First-principles data

PBEsol+DMFT gives Ag2FeCuP2O8 [P-4] a max. long-lived d moment (PM state) of 3.827 μ_B and an instantaneous d-shell moment (maximum over sites) of 3.852 μ_B.

PBEsol+DMFT gives tetragonal GdMnRuGe2 [I-4m2] a max. long-lived d moment (PM state) of 2.766 μ_B and an instantaneous d-shell moment (maximum over sites) of 3.105 μ_B.